Formula & Space group & Theory & Result \\
\hline
orthorhombic ThCrS$_3$ & Pnma & r²SCAN & Cr 3d PDOS per atom integrated over occupied states 4.8; VBM-referenced center of mass of the occupied Cr 3d partial DOS -2.18 eV; Th 6d PDOS per atom integrated over occupied states 2.2; Th 5f PDOS per atom integrated over occupied states 0.6; VBM-referenced center of mass of the occupied Th 5f partial DOS -2.97 eV; S 3p PDOS per atom integrated over occupied states 4.6 \\
trigonal Ga$_2$Au$_4$Mg$_2$Ba$_3$ & P$\bar{3}$m1 & r²SCAN & average partial charge on barium by Bader partitioning 1.27 e; average partial charge on magnesium by Bader partitioning 1.41 e; average partial charge on gold by Bader partitioning -1.61 e; average partial charge on gallium by Bader partitioning -0.09 e \\
MnSn2TeO8 & Cmmm & HSE & maximum absolute site-projected moment within Mn spheres 4.12 μ_B \\
Sc2VB6 & P6/mmm & r²SCAN & unscreened Drude ħω_p 3.70 eV; minimum Drude plasma frequency over polarization directions 3.34 eV; energy of the lowest plasmon mode 21.53 eV; solar absorptance of an opaque sample 50 %; VLT (10 nm film) 26 %; width of the hyperbolic region 0.00 eV \\
hexagonal SnAuDy & P6$_3$mc & r²SCAN & average imaginary part of the interband relative permittivity (800–2500 nm) 12 \\
triclinic Hg$_2$CuTlF$_8$ & P$\bar{1}$ & r²SCAN & DOS at E$_F$ with SOC 0.05 per eV per atom \\
HfTiNi2Cu2Al2 & P-4m2 & r²SCAN & CIELAB lightness 71; CIELAB red-green coordinate a* -1; yellowness (b*) -2; colour coordinate C* (CIELAB) 2 \\
triclinic Fe$_2$V$_4$Zr$_3$ & P$\bar{1}$ & r²SCAN & shear modulus 46.7 GPa; E 124 GPa; Poisson ratio 0.33; ρ 6.79 g/cm3; bulk modulus 120 GPa; elastic anisotropy index Aᵁ 0.43 \\